Computed values

Formula & Symmetry & System & Functional & Remark & Surface energy σ [J m⁻²] \\
\hline
ordered Ta0.5Nb0.5 & Cmmm & (010) slab & DFT-r2SCAN & - & 2.4 \\
Cs5 I2 P2 & Cmce & (010) slab & r²SCAN+rVV10 & - & 0.2 \\
B4 Co4 Mg1 Sc1 & P21/m & (101) slab, no spin & DFT-r2SCAN & - & 2.2 \\
CaCu5-type YFe5 & - & (11-21) slab & DFT-r2SCAN & - & 2.0 \\
In1 K1 Sb4 & Pnma & (101) slab & r²SCAN+rVV10 & - & 0.6 \\
orthorhombic perovskite CaZrS3 & - & (100) slab & DFT-r2SCAN & - & 0.7 \\
Co4 Ga1 Ge3 & R3 & (11-20) slab, no spin & DFT-r2SCAN & - & 1.5 \\
B1 Ge3 V5 & P63/mcm & (10-10) slab & DFT-r2SCAN & - & 2.1 \\
B1 Ni1 Ta4 & P4/mcc & (332) slab, no spin & DFT-r2SCAN & - & 3.1 \\
Ag4 Ga1 Zn1 & Pnma & (203) slab & RPBE & - & 0.6 \\
Ni2 Pt3 & P-1 & (1-12) slab & DFT-r2SCAN & - & 1.7 \\
Zr3AlC2 MAX phase & P63/mmc & (10-10) slab & DFT-r2SCAN & - & 1.9 \\
Al1 Ca1 La3 S7 & P63 & (12-31) slab & DFT-r2SCAN & may be polar & 0.7 \\
Mg3 Se2 Te1 & P-3m1 & (01-11) slab & r²SCAN+rVV10 & - & 0.5 \\
Ge3 Mg2 O8 & C2/m & (100) slab & DFT-r2SCAN & - & 0.9 \\
Cu2 Se2 Si1 Te2 Zn1 & C2 & (001) slab & r²SCAN+rVV10 & perhaps lowered by a distortion & 0.6 \\
Ba2MnRuO6 & C2/m & (11-2) surface & DFT-r2SCAN & - & 0.9 \\
Bi5 Cd2 Ga1 & Cm & (20-1) slab & r²SCAN+rVV10 & perhaps lowered by a distortion & 0.4 \\
Au2 Bi4 K1 & P42/mnm & (001) slab & r²SCAN+rVV10 & - & 0.5 \\
Fe7 W6 & R-3m & (10-11) slab & DFT-r2SCAN & - & 3.1 \\
Al4 Mn3 Ru1 & Pmma & (100) slab & DFT-r2SCAN & - & 1.8 \\
PbTi2O6 & C2/m & (001) surface & DFT-r2SCAN & - & 1.0 \\
Ge2 Sc5 & C2/c & (110) slab & r²SCAN+rVV10 & - & 1.5 \\
La7 O48 Sb8 Ti8 V1 & P312 & (10-11) slab & DFT-r2SCAN & - & 0.9 \\
Fe1 Ge2 Mn3 & Cm & (001) slab & DFT-r2SCAN & - & 1.1 \\
Au7 Sb1 & Fm-3m & (111) slab & DFT-r2SCAN & - & 0.7 \\
Al1 Ge5 Ni1 Y2 & Amm2 & (010) slab, no spin & DFT-r2SCAN & - & 1.2 \\
BeGeN2 & C222 & (111) surface & DFT-r2SCAN & may be polar & 2.7 \\
Ir1 La2 Ni3 & R-3m & (11-20) slab, no spin & DFT-r2SCAN & perhaps lowered by a distortion & 1.2 \\
In2 O1 Ti6 & C2/m & (001) slab & DFT-r2SCAN & - & 1.6 \\
clinopyroxene CaMnSi2O6 & - & (110) slab & r²SCAN+U & - & 0.8 \\
Gd1 Ni1 Sb2 & P4/nmm & (101) slab & DFT-r2SCAN & - & 0.8 \\